First-principles data

compound & symmetry & functional & result \\
\hline
orthorhombic YMg2Co & #63 & r2SCAN + SOC & orbital moment of Y for c-axis magnetisation -0.006 Bohr magnetons \\
orthorhombic ZnInCrSe4 & #74 & r2SCAN + SOC & Cr orbital moment for magnetization along the a axis -0.003 Bohr magnetons; Cr orbital moment for magnetization along the b axis -0.004 Bohr magnetons \\
Ti2MnIr2AgGa2 & P-4m2 & r2SCAN + SOC & orbital moment of Mn for c-axis magnetisation 0.025 Bohr magnetons; Mn orbital moment for magnetization along the a axis 0.034 Bohr magnetons \\
orthorhombic TaCrB3 & #63 & r2SCAN + SOC & Cr orbital moment for magnetization along [0 −0.31 1] 0.011 Bohr magnetons; Cr orbital moment for magnetization along the a axis 0.017 Bohr magnetons \\
orthorhombic ZnFeF5·2H2O & #74 & r2SCAN + SOC & Fe orbital moment for magnetization along the b axis 0.011 Bohr magnetons; orbital moment of Fe for c-axis magnetisation 0.011 Bohr magnetons \\
orthorhombic BaCaMnS3 & #63 & r2SCAN + SOC & Mn orbital moment for magnetization along [140] 0.007 Bohr magnetons; Mn orbital moment for magnetization along [1 −0.02 0] 0.007 Bohr magnetons \\
hexagonal Sc3CrAl3Si2 & #189 & r2SCAN + SOC & Sc orbital moment for magnetization along the a axis -0.002 Bohr magnetons; Cr orbital moment for magnetization along the a axis -0.003 Bohr magnetons; orbital moment of Sc for c-axis magnetisation -0.002 Bohr magnetons; orbital moment of Cr for c-axis magnetisation -0.009 Bohr magnetons \\
tetragonal Fe2Rh9Ir & #123 & r2SCAN + SOC & orbital moment of Fe for c-axis magnetisation 0.057 Bohr magnetons; Fe orbital moment for magnetization along the a axis 0.059 Bohr magnetons \\
monoclinic Li2CrCl4 & #15 & r2SCAN + SOC & Cr orbital moment for magnetization along [1 0 0.03] -0.008 Bohr magnetons \\
tetragonal MnNiRh4Ga2 & #123 & r2SCAN + SOC & orbital moment of Mn for c-axis magnetisation 0.021 Bohr magnetons; orbital moment of Rh for c-axis magnetisation 0.022 Bohr magnetons; Mn orbital moment for magnetization along the a axis 0.021 Bohr magnetons; Rh orbital moment for magnetization along the a axis 0.019 Bohr magnetons \\
MnCo3P4 & Pm & r2SCAN + SOC & Mn orbital moment for magnetization along [1 0 0.65] 0.005 Bohr magnetons; Mn orbital moment for magnetization along the b axis 0.009 Bohr magnetons \\
orthorhombic Hf3Mn2Ru & #65 & r2SCAN + SOC & orbital moment of Ru for c-axis magnetisation -0.002 Bohr magnetons; Ru orbital moment for magnetization along the a axis -0.002 Bohr magnetons \\
tetragonal CrMn2Fe5 & #139 & r2SCAN + SOC & orbital moment of Cr for c-axis magnetisation -0.017 Bohr magnetons; orbital moment of Mn for c-axis magnetisation 0.009 Bohr magnetons; Cr orbital moment for magnetization along the a axis -0.018 Bohr magnetons; Mn orbital moment for magnetization along the a axis 0.006 Bohr magnetons \\
V2AsN & P63/mmc & r2SCAN + SOC & orbital moment of As for c-axis magnetisation 0.003 Bohr magnetons; As orbital moment for magnetization along the a axis 0.002 Bohr magnetons \\
VRhIrZn & Pmm2 & r2SCAN + SOC & V orbital moment for magnetization along the a axis 0.008 Bohr magnetons \\
cubic Ru2CrGe & #225 & r2SCAN + SOC & orbital moment of Cr for c-axis magnetisation -0.004 Bohr magnetons; Cr orbital moment for magnetization along the a axis -0.004 Bohr magnetons \\
hexagonal FeRh6Pt & #187 & r2SCAN + SOC & Fe orbital moment for magnetization along the a axis 0.062 Bohr magnetons; Pt orbital moment for magnetization along the a axis 0.004 Bohr magnetons; Fe orbital moment for magnetization along [120] 0.060 Bohr magnetons; Pt orbital moment for magnetization along [120] -0.002 Bohr magnetons \\
monoclinic Co3Ni2Pt2 & #12 & r2SCAN + SOC & Ni orbital moment for magnetization along [1 0 0.09] 0.042 Bohr magnetons; Pt orbital moment for magnetization along [1 0 0.09] 0.086 Bohr magnetons; Ni orbital moment for magnetization along [0.05 0 1] 0.035 Bohr magnetons \\
orthorhombic MoCoNi & #44 & r2SCAN + SOC & orbital moment of Co for c-axis magnetisation 0.074 Bohr magnetons; orbital moment of Ni for c-axis magnetisation 0.009 Bohr magnetons; Co orbital moment for magnetization along [0.57 1 0] 0.052 Bohr magnetons; Ni orbital moment for magnetization along [0.57 1 0] 0.004 Bohr magnetons \\
tetragonal Ba3Fe2O5Te & #123 & r2SCAN + SOC & orbital moment of Fe for c-axis magnetisation 0.020 Bohr magnetons; Fe orbital moment for magnetization along the a axis 0.022 Bohr magnetons \\
orthorhombic MgFeAlO4 & #74 & r2SCAN + SOC & Fe orbital moment for magnetization along the a axis 0.016 Bohr magnetons; orbital moment of Fe for c-axis magnetisation 0.015 Bohr magnetons \\
rhombohedral Co2Te3 & #167 & r2SCAN + SOC & orbital moment of Te for c-axis magnetisation 0.021 Bohr magnetons; Te orbital moment for magnetization along the a axis 0.014 Bohr magnetons \\
tetragonal Fe2IrSi & #99 & r2SCAN + SOC & orbital moment of Ir for c-axis magnetisation 0.016 Bohr magnetons; Ir orbital moment for magnetization along the a axis 0.018 Bohr magnetons \\
tetragonal BaMnSi & #129 & r2SCAN + SOC & orbital moment of Mn for c-axis magnetisation 0.004 Bohr magnetons; Mn orbital moment for magnetization along the a axis 0.002 Bohr magnetons \\
Gadox (Gd2O2S) & - & r2SCAN + SOC & Gd orbital moment for magnetization along the a axis 0.015 Bohr magnetons; Gd orbital moment for magnetization along [122] 0.015 Bohr magnetons \\
Mn4GeSe8 & R-3m & r2SCAN + SOC & Ge orbital moment for magnetization along the a axis -0.004 Bohr magnetons \\
tetragonal CaFeCoSi2 & #119 & r2SCAN + SOC & Fe orbital moment for magnetization along the b axis 0.064 Bohr magnetons; Fe orbital moment for magnetization along [1 0 −0.03] 0.056 Bohr magnetons; Co orbital moment for magnetization along [1 0 −0.03] 0.004 Bohr magnetons \\
orthorhombic WMo2Fe & #35 & r2SCAN + SOC & W orbital moment for magnetization along the b axis 0.027 Bohr magnetons; orbital moment of Fe for c-axis magnetisation 0.074 Bohr magnetons \\
triclinic Ni3RhIr & #2 & r2SCAN + SOC & Rh orbital moment for magnetization along [1 −0.20 0.05] 0.036 Bohr magnetons; Ir orbital moment for magnetization along [1 −0.20 0.05] 0.038 Bohr magnetons; Rh orbital moment for magnetization along [−0.43 0.81 1] 0.056 Bohr magnetons; Ir orbital moment for magnetization along [−0.43 0.81 1] 0.087 Bohr magnetons \\
MnZrCl6 & R-3 & r2SCAN + SOC & orbital moment of Mn for c-axis magnetisation 0.004 Bohr magnetons; Mn orbital moment for magnetization along the a axis 0.004 Bohr magnetons \\
CoNi9Pt2 & P4/mmm & r2SCAN + SOC & orbital moment of Pt for c-axis magnetisation 0.109 Bohr magnetons; Pt orbital moment for magnetization along [110] 0.110 Bohr magnetons \\
tetragonal CrFe & #129 & r2SCAN + SOC & Cr orbital moment for magnetization along [−0.02 0 1] -0.008 Bohr magnetons; Fe orbital moment for magnetization along [−0.02 0 1] 0.057 Bohr magnetons; Cr orbital moment for magnetization along [1 0 0.01] -0.012 Bohr magnetons; Fe orbital moment for magnetization along [1 0 0.01] 0.054 Bohr magnetons \\